Calculated properties

Rb₂LiAu₃ (space group P3̄m1, No. 164) / PBE (remark: doubtful: the cell and its end members may not have kept one structure) / energy of mixing from RbAu and LiAu in the Pm-3m structure: 25.08 meV/atom